Al_Ni substitutional defect at the coincidence interface of NiSi$_2$(111) terminated by Si and TiN(111) terminated by N, 1 solute per 0.88 nm², 7:12 surface unit cell match, twist angle 10.9°, TiN strain -2.8% and -2.8%; DFT (PBEsol) (remark: the same calculation in r2SCAN missed its lab check; an idealized interface, with no sites tried inside the TiN; the conductor would break within itself first; the fracture surfaces are metastable); free-surface minus interface segregation energy per solute atom (Rice-Wang, negative = embrittling), with the solute on the TiN fracture surface: -1.08 eV
amorphous In-Ga-Zn-O (In:Ga:Zn = 2:1:2), O atom (bonded to 2 In and 1 Zn; 2.99 Å from the defect) at an O vacancy holding two H (charge 0; as two H on metals; the missing O was bonded to 1 In, 1 Ga and 1 Zn; nearest metals Ga at 1.7 Å, Zn at 2.1 Å, In at 2.2 Å, Zn at 3.4 Å and Ga at 3.5 Å); DFT (r2SCAN) (remark: such values missed their lab check; a learned potential made the glass); oxygen-17 quadrupolar coupling C_Q: 5.62 MHz; quadrupole asymmetry parameter η: 0.01
amorphous Ga2O3, Ga atom (bonded to 4 O; to 5 O without the defect; 3.47 Å from the defect) at an O vacancy (charge +2; the missing O was bonded to 3 Ga; nearest metals Ga at 1.9 Å, Ga at 1.9 Å, Ga at 2.0 Å, Ga at 3.1 Å and Ga at 3.2 Å); DFT (r2SCAN) (remark: not checked against measurements; a learned potential made the glass; without the cell's charged background, about 0.2 eV higher per unit of positive charge; with the core hole its sign may differ); initial-state Ga 1s core-level binding energy shift relative to the Ga average in the defect-free film: 0.48 eV; ΔE$_B$(Ga 1s, initial state) with respect to the same site in the defect-free cell: 0.25 eV
Sr dissolved interstitially in a-Si:H with 10% H, cell average, taking the minimum-energy configuration from each cell; PBEsol on r2SCAN geometries (remark: not checked against measurements; a learned potential made the glass; this method may prefer other sites; a charge between them is left out, as it didn't stay on the guest); charge-state transition level (2+/0) referenced to the VBM: 0.38 eV